Calculated properties

crystal; symmetry; method; result
CaYAuTe3; C2/m; r²SCAN+rVV10; "mean Bader basin volume (Ca) 15.1 Å³; mean Bader basin volume (Y) 16.1 Å³; mean Bader basin volume (Au) 27.1 Å³; mean Bader basin volume (Te) 39.7 Å³"
HoIn2Ni9; No. 127; r²SCAN; "nearest neighbours (Ni–Ni) 2.36 Å; nearest neighbours (Ni–In) 2.59 Å; nearest neighbours (Ho–Ni) 2.98 Å"
I8Li5Mn; No. 65; r²SCAN+U+rVV10; states at Fermi level with spin-orbit coupling 0.38 per eV per atom
Al3Mg2Zn2; No. 12; r²SCAN; resistivity times mean free path along worst axis 14.9 ×10⁻¹⁶ Ω m²
Ce6MnS14Si2; No. 143; r²SCAN; magnetic moment 0.48 μB/atom
Eu2O7Ti2; No. 227; r²SCAN; "effective density of valence states at 300 K 4.4e+20 per cm³; distance to the next valence band of its spin 0.00 eV; distance to the valence top of the other spin 0.53 eV"
CaF8In2; No. 12; r²SCAN; "electrons per atom (filled shells, In 5s) 0.4; band centre from the valence band top (filled shells, In 5s) -4.41 eV; electrons per atom (filled shells, In 5p) 0.5; band centre from the valence band top (filled shells, In 5p) -2.85 eV; electrons per atom (filled shells, F 2p) 5.7; band centre from the valence band top (filled shells, F 2p) -1.63 eV"
BGdIrN; No. 129; r²SCAN; sizes of spin moments (with spin-orbit coupling, Gd) 6.85 μB
CrInSe4Zn; No. 74; r²SCAN; "hole mass (along b) 0.39 m_e; hole mass (along a) 4.8 m_e; hole mass (along c) 6.1 m_e"
HfSbTi; No. 62; r²SCAN; "field gradient Vzz (Hf) 4.96 ×10²¹ V/m²; field gradient's asymmetry (Hf) 0.72; quadrupole coupling size (Hf) 404 MHz; highest NQR line (Hf) 81.9 MHz; field gradient Vzz (Ti) -2.28 ×10²¹ V/m²; field gradient's asymmetry (Ti) 0.50"
B2Ir2RhSc; No. 65; r²SCAN; "elastic constant (C44) 137 GPa; elastic constant (C55) 145 GPa; elastic constant (C66) 131 GPa"
BrCuS; No. 164; r²SCAN+rVV10; "mean Bader charge (Cu) 0.72 e; mean Bader charge (S) -0.28 e; mean Bader charge (Br) -0.44 e"
Br5KMnSr; No. 15; r²SCAN+U+rVV10; magnetisation 0.20 T
Ga6Rh7Zr4; No. 229; r²SCAN; "interband ε2 (3 eV) 15; interband ε2 (5 eV) 9.9"
InPt6Zr; No. 123; r²SCAN; states at the Fermi level 0.49 per eV per atom
Cl6MnRb2Tl; No. 2; HSE06; sizes of the largest moments within atomic spheres (Mn) 4.33 μB